First-principles data

Crystal	Symmetry	Case	Method	Result
Si5GeN8	Cc	-2.4% uniaxial strain along [100]	r²SCAN	distance from N to its farthest first-shell neighbor 1.840 Å; mean lateral strain ε$_{lat}$ 0.586 %
Sc6GaN7	Immm	-1% biaxial strain in the (100) plane	PBEsol	distance from N to its farthest first-shell neighbor 2.228 Å; out-of-plane strain normal to (100) 0.487 %
ScInN$_{2}$	#25	(001) in-plane biaxial strain of -0.75%	PBEsol	distance from N to its farthest first-shell neighbor 2.331 Å; out-of-plane strain normal to (001) 0.469 %
Sc3InN4	C2/m	-1.5% biaxial strain in the (001) plane	PBE	distance from N to its farthest first-shell neighbor 2.368 Å; out-of-plane strain normal to (001) 1.012 %